{"formula": "Sr2Ca4La", "sg": "P3m1", "case": "(11-20) face, 9.7 Å film", "xc": "r²SCAN", "DOS within ~0.2 eV of E_F [states/eV per atom]": 1.415}
{"formula": "MnAl", "sg": "Pmma", "xc": "PBEsol", "lattice constant a [Å]": 12.80, "unit-cell edge length b [Å]": 2.731, "c [Å]": 4.376, "density ρ [g/cc]": 5.335, "mean NN distance [Å]": 2.566, "minimum nearest-neighbour distance [Å]": 2.546, "measured": "MnAl (τ (L1_0), P4/mmm): density 5.2 g/cm³"}
{"formula": "NbCu2", "sg": "P63/mmc", "case": "(10-10) surface, 12.5 Å film", "xc": "r²SCAN", "mean NN distance [Å]": 2.507, "distance between the top and bottom atomic planes of the slab [Å]": 11.30, "minimum nearest-neighbour distance [Å]": 2.362}
{"formula": "VCdI4", "sg": "C2/m", "case": "freestanding sheet, 1 layer", "xc": "HSE12s", "net spin moment [μB per atom]": 0.50}
{"formula": "Sc4ZrRh5", "sg": "P4/mmm", "case": "(101) face, 12.4 Å film", "xc": "vdW-DF", "DOS within ~0.2 eV of E_F [states/eV per atom]": 0.693}
{"formula": "GeSi5", "sg": "R3", "case": "neutral Si vacancy (site 5 of 6), 48-atom cell", "xc": "r²SCAN", "remark": "doubtful", "net spin magnetization integrated over the cell [μ_B]": 0.248, "max. atomic spin moment m_s [μ_B]": 0.017}
{"formula": "AuCu5Sn5Bi", "sg": "P1", "case": "neutral Cu monovacancy (site 3 of 5), 24-atom cell", "xc": "PBEsol", "DOS within ~0.4 eV of E_F [states/eV per atom]": 0.386}
{"formula": "Ti6VSb2", "sg": "P-62m", "case": "neutral Sb vacancy, 27-atom cell", "xc": "r²SCAN", "DOS within ~0.4 eV of E_F [states/eV per atom]": 1.046}
{"formula": "BaMoF6", "sg": "R-3m", "case": "(11-20) surface, 3.7 Å film", "xc": "PBEsol", "max. atomic spin moment m_s [μ_B]": 1.204}
{"formula": "PbSe2", "sg": "I4/mcm", "xc": "mBJ", "calculated largest gap near E_F [eV]": 0.351, "calculated energy gap between occupied and unoccupied states [eV]": 0.351}
{"formula": "LaNiSb", "sg": "P63/mmc", "case": "Pb replacing Sb, 1 in 8", "xc": "r²SCAN", "substitution energy E_sub [eV]": 1.53}
{"formula": "Zr2Se3Te", "sg": "Cc", "xc": "r2SCAN+rVV10", "calculated minimum direct band gap [eV]": 0.256}